formula	space group	method	G_Hill [GPa]	isotropic Young's modulus in the Voigt–Reuss–Hill (VRH) scheme [GPa]	highest Gamma-point phonon wavenumber of the calculated cell [cm^-1]	Voigt-Reuss-Hill Poisson ratio ν_VRH	longitudinal sound velocity vl (polycrystalline) [km/s]	transverse elastic wave velocity in the polycrystal [km/s]
CaSr₂BaS₄	P2/m	PET-OMat-S (machine-learned potential)	30.47	75.36	257.6	0.236	5.002	2.938